Calculated properties

With DD-PBE0 on HSE06 geometries, we obtain for the complex formed by a vacant As site and a Mg-on-Ga substitution in zincblende gallium(III) arsenide (#216) (q = +1, S = 1/2, approximately C_3v symmetry) (remark: this charge is never the stable one; not fully relaxed) a total arsenic spin population of 0.23 electrons, a total gallium spin population of 0.63 electrons and a total magnesium spin population of 0.14 electrons.